Calculated properties

Q: What does r²SCAN+rVV10 give for the band of the symmetric C-H stretch of CH3 bonded to Si (2 modes per cell) at the reacting site after the step O-H* + SiMe3(NC4H8) → O-SiMe2(NC4H8)* + CH4 on amorphous SiO2 surface carrying 4.1 × 10¹⁴ OH/cm² (1.5 nm² surface cell) (remark: such values missed their lab check in r2SCAN+rVV10; one small patch, and a learned potential made the glass; the product may have lower forms)?
A: The ω_harm (intensity-weighted mean) is 3021 cm-1, the Morse estimate of the anharmonic vibrational wave number is 2895 cm-1 and the harmonic frequency with H replaced by D is 2171 cm-1.